First-principles data

| Compound | System | Theory | Remark | Result |
|---|---|---|---|---|
| the reaction cyclo[C(CH3)CH2CH2CH2CH]* → cyclo[C(CH3)CH2CH2CHCH]* + H* on Al/Sc-terminated Al3Sc(111) | - | rev-vdW-DF2 | not checked against measurements | reaction energy at infinite separation of the adsorbed species -0.11 eV |
| the reaction RhCp(CO)2* + H* → Rh(CO)2* + CpH* on Al/Rh-terminated RhAl(110) | - | optB88-vdW//rev-vdW-DF2 | this method puts whole depositions too far uphill | reaction energy at infinite separation of the adsorbed species -0.42 eV |
| dissociation of adsorbed CH2N into adsorbed HCN and H on W(110) | - | optB88-vdW//rev-vdW-DF2 | not checked against measurements | reaction energy at infinite separation of the adsorbed species -0.72 eV |
| Mo native oxide, modeled as a-MoO3 with 4.1 OH/nm² | reaction [C4H9S]* + MoCl5 → Cl* + [C4H9S]MoCl4 at a full inhibitor layer of butanethiol (bound by BuSH + OH* → C4H9S* + H2O; 4.1 per nm²), less one molecule per cell,, A = 1.46 nm² per cell | rev-vdW-DF2//r²SCAN+rVV10 | not checked against measurements; one patch of a glass that a learned potential made; other bonds change too | net reaction energy with reactants and products at infinite separation 0.34 eV |
| non-crystalline SiO2 with 4.1 surface OH groups per square nanometer | reaction O-H* + SiH(NMe2)3 → O-SiH(NMe2)2* + HNMe2 (SiH(NMe2)3 = tris(dimethylamino)silane) at a full inhibitor layer of (dimethylamino)trimethylsilane (bound by SiMe3(NMe2) + H* → SiC3H9* + C2H7N; 2.8 per nm²), A = 1.45 nm² per cell | optB88-vdW//r²SCAN+rVV10 | not checked against measurements; one patch of a glass that a learned potential made; the slab has a lower form | net reaction energy with reactants and products at infinite separation 0.18 eV |
| hydroxylated m-HfO2(-111) (2.3 terminal OH nm⁻², 2.3 bridging OH nm⁻²) | reaction OH* + CF3COOH → O2CCF3* + H2O (surface group's replacement), A = 1.31 nm² per surface cell | RPBE//r²SCAN+rVV10 | not checked against measurements | net reaction energy including product desorption, from separated reactants to separated products -0.48 eV; reaction energy ΔE, separated reactants → separated products, at the most favorable site found -0.68 eV; reaction energy to the adsorbed product state, referenced to the separated reactants, before desorption -0.89 eV; desorption energy E_des (gaseous product) 0.41 eV |
| IrCl(CO)2* → IrCl(CO)* + CO* on Ir(111) | - | rev-vdW-DF2 | this method puts whole depositions too far uphill | reaction energy at infinite separation of the adsorbed species -0.39 eV |
| the reaction CH2NH* → CHNH* + H* on Ni(111) | - | r²SCAN+rVV10//rev-vdW-DF2 | not checked against measurements | reaction energy at infinite separation of the adsorbed species -0.32 eV |
| bare Ru(0001) | reaction [C4H9S]* + MoO2Cl2 → Cl* + [C4H9S]MoO2Cl* at a full inhibitor layer of butanethiol (bound by BuSH → C4H9S* + ½ H2; 5.7 per nm²), 1.57 nm² cell | r²SCAN+rVV10 | not checked against measurements; the separated products may be too high | net reaction energy with reactants and products at infinite separation 1.38 eV |
| hydrogen transfer from adsorbed SiH2Cl to the Si-terminated TiSi(210) surface (b < c < a setting) to form adsorbed SiHCl | - | r²SCAN+rVV10//rev-vdW-DF2 | not checked against measurements | reaction energy at infinite separation of the adsorbed species 0.10 eV |
| dissociation of adsorbed CH3CHCH into adsorbed CH3CCH and H on Mo(111) | - | rev-vdW-DF2 | not checked against measurements | reaction energy at infinite separation of the adsorbed species -0.67 eV |
| bare Co(0001) surface | reaction [C4H7O]* + HfCl4 → Cl* + [C4H7O]HfCl3* at a full inhibitor layer of butanal (bound by butanal → C4H7O* + ½ H2; 6.1 per nm²), A = 1.47 nm² per cell | r²SCAN+rVV10 | not checked against measurements | ΔE_rxn (separated reactants → adsorbed products) 1.94 eV |